When dissociative electron attachment to gas-phase HfO(OH)2 forming OH⁻ and HfO(OH) is calculated with PBE0-D3(BJ)//ωB97X-D3(BJ) (remark: not checked against measurements), the thermochemical threshold Eth(0 K) is 3.39 eV.

When the electron-induced breakup of a free In(CF3) molecule into atomic indium, the CF3⁺ cation and 2 outgoing electrons is calculated with CCSD(T)//ωB97X-D3(BJ) (remark: not checked against measurements), the thermochemical threshold Eth(0 K) is 11.51 eV.

When the gas-phase dissociative electron attachment e⁻ + LaCl2(SMe) → LaCl2⁻ + SMe is calculated with PBE0-D3(BJ)//ωB97X-D3(BJ) (remark: not checked against measurements), the thermochemical threshold Eth(0 K) is 2.54 eV.

We ran CCSD(T)//ωB97X-D3(BJ) on the gas-phase ion-pair formation e⁻ + SH(OMe) → SH⁻ + OCH3⁺ (rearranged) + e⁻ (remark: not checked against measurements) and found that its thermochemical threshold Eth(0 K) is 7.43 eV.